First-principles data

WC in P-6m2, free-standing 0.71 nm thick (0001) film, 5 atomic layers, both faces W-terminated, with 6.8 N atoms/nm² adsorbed in an ordered layer on the top face
functional: r²SCAN
remark: not checked against measurements
surface binding energy per adsorbed N atom with respect to ½ N2 (negative if favourable, not ZPE-corrected): -1.94 eV